Q: What does r2SCAN give for a lead substitutional on scandium (site 1 of 2) in Sc₃InO₆ (#148) (1 of 12 replaced)?
A: The calculated largest E_g near the Fermi energy is 2.261 eV and the calculated energy separation between the highest filled and lowest empty states is 0.328 eV.

Task: estimate the PBEsol result for the Sn₂Ge₃SeTe₄(010) surface (#44) (12.0-Å-thick slab).
Answer: E_vac − E_CBM 3.81 eV

Q: What does HSE06 give for the neutral sulfur vacancy (site 2 of 2) in Sc₄SeS₃ (#194) (48 atoms per supercell)?
A: The DOS within ~0.4 eV of E_F is 0.378 states/eV per atom.

Q: What does MGGAC give for Co₄Cu₃Ag₃Al₄ (#2)?
A: The DOS within ~0.4 eV of E_F is 0.554 states/eV per atom.

Task: estimate the r2SCAN result for a neutral Mg vacancy in MgS (F-43m) (54-atom cell, Mg-rich).
Answer: defect formation energy 6.65 eV

Q: What does r²SCAN-L give for a ruthenium substitutional on iron in Sr₃TiFe₂O₉ (#164) (1 of 6 replaced)?
A: The DOS within ~0.4 eV of E_F is 0.270 states/eV per atom, the spin polarisation near the Fermi level is 15.43 %, the total spin moment per cell is 21.04 μB and the maximum atom-resolved spin moment is 3.592 μB.

Task: estimate the r2SCAN result for a rhodium substitutional on tungsten in tetragonal tungstic oxide (#130) (25% Rh doping).
Answer: maximum atom-resolved spin moment 0.990 μB

Task: estimate the r2SCAN result for a neutral ruthenium self-interstitial in 6H-perovskite Ba₃LaRu₂O₉ (30 atoms per supercell).
Answer: total spin moment per cell 6 μB and maximum atom-resolved spin moment 0.954 μB